Simulation summary

r2SCAN+U gives BaSr2Fe2O6 (I4/mmm) (evaluated at temperature T = 300 K) a lattice thermal conductivity (kL) of 4.3 W/m-K, a lattice contribution to thermal conductivity in the isotopically pure limit of 4.3 W/m-K, a lattice thermal conductivity at a grain size of 100 nm of 3.3 W/m-K, a thermal diffusivity of the lattice of 1.8 mm²/s, an isochoric volumetric heat capacity of 2.40 MJ/(m³ K) and a heat-capacity-weighted anharmonic linewidth-to-frequency ratio in percent of 3.4.